First-principles data

Within r2SCAN+rVV10, gold(001) on top of lanthanum scandate (001) (remark: this method failed a lab check: a work of adhesion's change between two substrates) is found to have an interface separation energy of 0.960 J m⁻², a W_adh (upper limit 2 × metal surface energy) of 0.963 J m⁻² and a Young contact angle θY of 108 deg.